Calculated properties

When a neutral v_W center in WTaSe4 (P-6m2, #187) (24 atoms per supercell) is calculated with rev-vdW-DF2, the mean outward shift of the defect site's first shell of neighbours is 0.016 Å and the largest shift of a host atom is 0.071 Å. We ran DFT-PBE on a neutral v_O center (site 3 of 6) in Zn5MgO6 (P3m1, #156) (36 atoms per supercell) and found that its mean outward shift of the defect site's first shell of neighbours is -0.073 Å and its largest shift of a host atom is 0.310 Å. We ran PBE+D3(BJ) on a neutral W-on-Mo antisite (site 2 of 2) in NbWMo2S8 (Pmm2) (24-atom cell) and found that its mean outward shift of the defect site's first shell of neighbours is 0.001 Å and its largest shift of a host atom is 0.005 Å. When a neutral Hf vacancy in HfTa2C3 (P-3m1) (24-atom cell) is calculated with DFT-PBEsol, the mean outward shift of the defect site's first shell of neighbours is 0.053 Å and the largest shift of a host atom is 0.081 Å. We ran DFT-r2SCAN on a neutral v_Cu center in B2 CuPd (Pm-3m, #221) (32 atoms per supercell) and found that its mean outward shift of the defect site's first shell of neighbours is -0.054 Å and its largest shift of a host atom is 0.054 Å. When a neutral Ti vacancy in TiNbB2 (Amm2) (28-atom cell) is calculated with DFT-r2SCAN, the mean outward shift of the defect site's first shell of neighbours is 0.039 Å and the largest shift of a host atom is 0.092 Å. We ran DFT-PBEsol on a neutral Ti_Ta center in Ti3TaSi4 (Pmmm, #47) (32 atoms per supercell) and found that its mean outward shift of the defect site's first shell of neighbours is -0.022 Å and its largest shift of a host atom is 0.044 Å. When a neutral v_Mg center (site 1 of 3) in ZnMgO2 (P3m1, #156) (36 atoms per supercell) is calculated with DFT-PBEsol, the mean outward shift of the defect site's first shell of neighbours is 0.288 Å and the largest shift of a host atom is 0.309 Å. We ran DFT-r2SCAN on a neutral Ti_Nb center in NbTiC2 (R-3m, #166) (28 atoms per supercell) and found that its mean outward shift of the defect site's first shell of neighbours is -0.022 Å and its largest shift of a host atom is 0.022 Å. When a neutral S_Se center in Zn2SSe (P-4m2, #115) (32 atoms per supercell) is calculated with DFT-PBE, the mean outward shift of the defect site's first shell of neighbours is -0.088 Å and the largest shift of a host atom is 0.088 Å. We ran DFT-PBE on a neutral v_In center (next to 4 P) in Ga3In3P5As (P3m1, #156) (36 atoms per supercell) and found that its mean outward shift of the defect site's first shell of neighbours is -0.325 Å and its largest shift of a host atom is 0.365 Å. We ran DFT-PBEsol on a neutral Hf vacancy (site 1 of 2) in Hf3ZrO8 (Amm2) (24-atom cell) and found that its mean outward shift of the defect site's first shell of neighbours is 0.064 Å and its largest shift of a host atom is 0.304 Å. When a neutral O vacancy (site 1 of 4) in NaCaHSiO4 (P21) (32-atom cell) is calculated with DFT-PBEsol, the mean outward shift of the defect site's first shell of neighbours is -0.137 Å and the largest shift of a host atom is 0.266 Å. We ran DFT-PBE on a neutral Ni vacancy in NiCu2 (I4/mmm) (27-atom cell) and found that its mean outward shift of the defect site's first shell of neighbours is -0.020 Å and its largest shift of a host atom is 0.049 Å. We ran DFT-PBE on a neutral Mg vacancy in MgZnGe2O6 (R3) (40-atom cell) and found that its mean outward shift of the defect site's first shell of neighbours is 0.082 Å and its largest shift of a host atom is 0.188 Å. When a neutral S vacancy (site 2 of 3) in Cu2SSe (P3m1) (36-atom cell) is calculated with DFT-PBE, the mean outward shift of the defect site's first shell of neighbours is 0.452 Å and the largest shift of a host atom is 0.743 Å.